## adsorbed AlClI₂ on the Al/Cu-terminated (001) facet of the η2 phase of CuAl (lattice parameters a > c > b)
rev-vdW-DF2 results
shortest bond from adsorbate Al to surface Cu: 2.35 Å
shortest bond from adsorbate I to surface Al: 2.76 Å
Al-Cl bond length within the adsorbate: 2.13 Å
longest Al-I bond length within the adsorbate: 2.75 Å

## cubic diamond (C), substitutional aluminum atom adjacent to a carbon self-interstitial, charge 0, spin 1/2, about C1 symmetry, nucleus: Al with 5 C at 1.79 to 2.24 Å, part of the defect, 4.11 Å from the atom with the most spin
PBEsol on HSE06 geometries results
quadrupole coupling eQVzz/h of ²⁷Al: 25.9 MHz
net spin on the atom (in its Voronoi cell): 0.004 electrons

## borophosphosilicate glass (BPSG) with 3 B and 2 P atoms per 14 Si atoms (Si₂₈B₆P₄O₇₅ cell), reaction B-O + H2S → B-SH + H-O of one molecule with one B-O bond, at the TS of one bond taken as typical, 1.35 Å long, attacked B 3-fold coordinated by O, leaving O attached to 1 B and 1 Si at 142° from the bond
r²SCAN+rVV10 results
remark: the glass is a bond-switching model
Bader charge of the attacked B: 2.27 e
Bader charge of the leaving O: -1.49 e
Bader charge of the molecule's S: -0.39 e
Bader charge of the transferred H: 0.49 e

## C-type Y₂O₃, hafnium incorporated on the yttrium sublattice, Y site in a shell of 6 O, mean radius 2.28 Å, charge states +1 and 0 with net moments of 0 μB and 1 μB respectively, the +1 state being metastable
DD-r²SCAN results
remark: the host also self-traps holes; such values missed their lab check
vertical emission energy if radiative (hole capture at charge 0): 4.50 eV

## As vacancy complexed with 2 H near the Al₂O₃/As-terminated GaAs(001) heterointerface, 0.7 Å below the upper Al₂O₃/As-terminated GaAs(001) interface (interface 1), in the GaAs
r²SCAN results
remark: one site in one model; shallow levels aren't counted
stable charge with the Fermi level at the VBM of GaAs: 1 e
stable charge with the Fermi level at the CBM of GaAs: -1 e

## 3-atom Sb cluster on H-terminated Ru(0001), H in fcc sites at full monolayer coverage, putative global minimum, unreacted with the surface
r²SCAN+rVV10 results
remark: this method missed its lab check; includes the adatoms' reaction with the surface's H
binding energy per atom against isolated adatoms (positive if bound): -0.07 eV
energy to detach one atom as an isolated adatom: -0.16 eV

## clean (001) face of TiSi₂ in the C54 structure, O atom (bonded to C, and to Ti of the surface) of intact adsorbed Mo(CO)6, areal coverage of 0.64 per square nanometer
RPBE ΔSCF on r²SCAN+rVV10 geometries results
remark: its lab check passed, but had no case like this; the thin slab distorts; the surface is metastable, as it has a lower form; at best metastable, as a reacted form is lower
core-level O 1s binding energy (from the Fermi level, calibrated to one measured line): 532.29 eV

## SiH₃SiH₂ adsorbed on Si-terminated IrSi(011) (axes b < a < c) precovered with 8.9 Cl per nm², surface cell area 1.57 nm²
rev-vdW-DF2 results
net Bader charge on the adsorbate: 0.70 e
work function change on adsorption: -0.19 eV
highest harmonic wavenumber of the adsorbate: 2199 cm-1

## regular In–O bond, near-interface, Al₂O₃ on In₀.₅Ga₀.₅As(001) with cation termination, 0.5 Å into the amorphous Al2O3 from interface 1, the upper cation-terminated (001) face of In0.5Ga0.5As against Al2O3, total charge 0, reaction: In-O + H2O → In-OH + H-O
HSE results
remark: one path at one site in one model; not checked against measurements
forward barrier: 0.47 eV

## wurtzite AlN, carbon incorporated on the nitrogen sublattice adjacent to oxygen incorporated on the nitrogen sublattice, q = -1, S = 1/2, approximate Cs symmetry
HSE results
remark: this charge is never the stable one
net spin on all the Al atoms: 0.60 electrons
net spin on all the C atoms: 0.00 electrons
net spin on all the N atoms: 0.29 electrons
net spin on all the O atoms: 0.10 electrons

## surface reaction SiH₂Cl₂* → SiH₂Cl* + Cl* on CsCl-type RuSi (110), Ru/Si-terminated, carrying 12.3 O per nm² beforehand, surface cell area 0.97 nm²
optB88-vdW//rev-vdW-DF2 results
remark: the same calculation in rev-vdW-DF2 missed its lab check on clean surfaces' barriers; the surface itself rearranges; it may split as it lands; the layer has a lower arrangement that the search missed; the layer rearranges into a higher form than its reference, and a lower one may exist; the search may have missed a lower arrangement of the layer; may include a further rebuilding of the surface; only an estimate, as no saddle converged
activation barrier from the adsorbed reactant: 2.23 eV

## bilayer of WSiGeN4 (N-Ge-N-W-N-Si-N from the bottom) on WSiGeN4 (N-Si-N-W-N-Ge-N from the bottom) sliding from AbBcBbA BaAcAaB to AbBcBbA CbBaBbC stacking, registry given bottom first, anions in caps
r²SCAN+rVV10 results
remark: not checked against measurements
peak interlayer shear stress (out of AbBcBbA BaAcAaB stacking): 1152 MPa

## TiO₂-terminated tetragonal SrTiO₃(001), initially clean, with 5.0 HBr nm⁻² adsorbed, 1.21 nm² surface cell
r²SCAN+rVV10 results
remark: a rebuilt layer, which a real surface needn't reach; from a provisional projection
mean H-O ICOHP (added H bonded to 1 O): -8.97 eV
mean H-O bond order ICOBI (added H bonded to 1 O): 0.73

## wurtzite GaN (P6₃mc, #186), fluorine incorporated on the nitrogen sublattice adjacent to scandium incorporated on the gallium sublattice, total spin moment of 0 μB in the +2 charge state and 1 μB in the +1 charge state
HSE06 + one-dimensional multiphonon theory results
remark: one charge is never the lowest (negative U); one vibration describes it poorly; from an extrapolated curve; such values missed their lab check badly, and real capture can be far faster
direct multiphonon capture cross-section at 300 K (electron capture at charge +2): 1.1e-14 cm²
direct multiphonon capture cross-section at 150 K (electron capture at charge +2): 5.4e-16 cm²
direct multiphonon capture cross-section at 450 K (electron capture at charge +2): 3.7e-14 cm²
direct multiphonon capture coefficient at 300 K (electron capture at charge +2): 3e-07 cm³/s
activation energy of the capture cross-section near 300 K (electron capture at charge +2): 0.09 eV

## vacant N site close to the coherent, pseudomorphic Al₀.₅Ga₀.₅N/GaN(0001) interface, 1.5 Å inside the Al₀.₅Ga₀.₅N layer from interface 2, the (000-1) N-polar face of GaN meeting Al₀.₅Ga₀.₅N, Al_2Ga_2 site
r²SCAN results
remark: one site in one model; the same calculation in HSE06 missed its lab check
effective correlation energy U (charge +2): -0.02 eV
effective correlation energy U (charge +1): 2.67 eV
effective correlation energy U (charge 0): 0.36 eV

## tetragonal ZrSiO₄ (I4₁/amd, #141), lanthanum incorporated on the zirconium sublattice adjacent to interstitial hydrogen, q = -1, S = 1/2, approximately C1 symmetry
r²SCAN on HSE06 geometries results
remark: this charge is never the stable one
net spin on all the H atoms: 0.01 electrons
net spin on all the La atoms: 0.00 electrons
net spin on all the O atoms: 0.20 electrons
net spin on all the Si atoms: 0.02 electrons
net spin on all the Zr atoms: 0.76 electrons

## a free-standing (001) film of 6 cation layers cut from monoclinic (P21/c) Hf0.5Zr0.5O2, Hf and Zr in alternate planes, 2×1 cell, bare, doped with 2 Y for Hf and 1 O vacancy per 53 Å² cell, dopants in the second cation layer at the face with the lower vacuum level before doping
r²SCAN on r²SCAN+rVV10 geometries results
remark: the same calculation in r2SCAN+rVV10 missed its lab check
segregation energy from the film's middle (negative if favorable): -0.073 eV per Y

## clean (100)-oriented MgO surface, F atom (in F5W; bonded to W; one of 2 alike) of the adsorbed product of the step WF6 → WF5* + F*, areal coverage of 0.71 per square nanometer
r²SCAN on r²SCAN+rVV10 geometries results
remark: the product may have lower forms
Bader charge of F (ground state): -0.59 e
Bader charge of F (with the core hole, counting its charge): 0.05 e
adsorbate's gain of Bader electrons with the core hole (which overstates the charge transfer): 0.29
range of the initial-state F 1s shifts over the like atoms (highest less lowest): 0.10 eV

## Ni in place of one Ta atom 3.3 Å below the N-terminated ε-TaN(10-11) surface
BEEF-vdW on rescaled rev-vdW-DF2 geometries results
remark: the same calculation in rev-vdW-DF2 missed its lab check on pure metals
substitution energy (Ni taken from ferromagnetic solid Ni, Ta returned to solid Ta): 3.06 eV

## parallel bilayer of GaSe-type InS on ZrSe2 in AbC CaaC stacking, registry given bottom first, anions in caps, strained to a shared lattice constant a
rev-vdW-DF2 results
remark: not checked against measurements; sensitive to the choice of valence shells
energy relative to AbC AbbA stacking: 85.77 meV per unit cell
interlayer spacing between the facing atomic planes: 3.605 Å

## H₂O₂/HF oxidation of the Ge-Ge bond in Ge(OH)₃-GeH₃, a cluster model of germanium, in water, 3 additional explicit water molecules, 1 M preassociated etchant, stepwise oxidation
LC-ωPBE-D3(BJ)/SMD//B3LYP-D4 results
remark: this method missed its lab check
Gibbs energy of the reactant complex relative to the separated reactants (25 °C): 15.3 kJ/mol
Gibbs energy of the first transition state relative to the separated reactants (Ge-O forms, Ge-Ge breaks and 2 H transfers, 25 °C): 97.2 kJ/mol
Gibbs energy of the intermediate relative to the separated reactants (with the bond broken and nothing in its place, 25 °C): 77.3 kJ/mol
Gibbs energy of the second transition state relative to the separated reactants (Ge-O forms, O-O breaks and 3 H transfers, 25 °C): 166.8 kJ/mol
Gibbs energy of the product complex relative to the separated reactants (25 °C): -360.0 kJ/mol

## unpassivated clean InN(11-20) surface, reaction In(CH3)3(g) → In(CH3)2* + CH3* (dissociative adsorption; In(CH3)2 goes to the N atom and CH3 to the In atom) at two bonded surface atoms (bare In and bare N), 1.40 nm² surface cell
rev-vdW-DF2//r²SCAN+rVV10 results
remark: not checked against measurements
reaction energy (from the separated reactants to the product): -1.85 eV

## substitutional C at the O site in amorphous Al₂O₃ between two Ru(0001) electrodes, 3-fold Al-coordinated site in a-Al₂O₃, 8.7 Å from the electrode's outermost plane at interface 1, 10.5×10¹³ cm⁻²
r²SCAN results
remark: one site in one model; the defect moves or rebonds away from this site; includes another atom's leaving its site; includes a wider rearrangement of the stack; not checked against measurements
formation energy at the electrode's Fermi level (against graphite and O2 molecules): 7.40 eV

## (2×1)-reconstructed silicon (100) surface with one bromine atom bonded to each dimer atom, one impact of a neutral 25 eV Kr atom, incidence normal to the surface, impact site 0.1 Å from the uppermost Si atom, passing 0.77 Å from Br sitting 2.1 Å above the top and 0.10 Å from Si sitting at the top, target at 0 K, taken at the strongest force on the projectile
r²SCAN+rVV10 on r²SCAN geometries results
remark: not checked against measurements; one trajectory, not a mean
potential energy (relative to the slab at rest and the projectile far away): 11.47 eV